DFT results

Fe2 Ni1 O8 P2 (No. 14), temp. 300 K by r2SCAN+U -> phonon thermal conductivity along the a axis 5.7 W m-1 K-1, κ_lat (b axis) 7.6 W m-1 K-1, LTC along the c-axis 5.3 W m-1 K-1
Ga1 Ir1 O6 Y1 (No. 163), temp. 600 K by DFT-r2SCAN -> lattice thermal conductivity 3.6 W m-1 K-1, isotopically pure lattice thermal conductivity 3.6 W m-1 K-1, lattice thermal conductivity at a grain size of 100 nm 2.8 W m-1 K-1, phonon thermal diffusivity Dph 1.1 mm²/s, ρc_v 3.15 MJ/(m³ K), anharmonic linewidth/frequency (heat-capacity-weighted, %) 4.0
N3 Ru1 Sr1 (No. 10), temp. 600 K by DFT-r2SCAN (remark: metallic, and in good metals electrons carry most of the heat; the lattice part leaves out scattering by electrons, so may be too high) -> lattice thermal conductivity 1.7 W m-1 K-1, isotopically pure lattice thermal conductivity 1.7 W m-1 K-1, lattice thermal conductivity at a grain size of 100 nm 1.5 W m-1 K-1, phonon thermal diffusivity Dph 0.67 mm²/s, ρc_v 2.56 MJ/(m³ K), anharmonic linewidth/frequency (heat-capacity-weighted, %) 5.9
double perovskite NaLa2IrO6, temp. 600 K by DFT-r2SCAN -> phonon thermal conductivity along the a axis 1.6 W m-1 K-1, κ_lat (b axis) 1.7 W m-1 K-1, LTC along the c-axis 1.7 W m-1 K-1